Computed values

NaScHf2S6 [C2/m] | HSE06 | calculated band gap: 2.33 eV
Ba2SiAs4 [I-42d] | r2SCAN+rVV10 | density: 5.00 g/cm³ | cohesive energy: 3.99 eV/atom
SbTe2 [C2/m] | r2SCAN+rVV10 | density: 6.09 g/cm³ | energy above competing phases: 29 meV/atom | cohesive energy: 2.66 eV/atom
Ba2IrTaO6 [Fm-3m] | r²SCAN | net magnetic moment: 0.00 μB per atom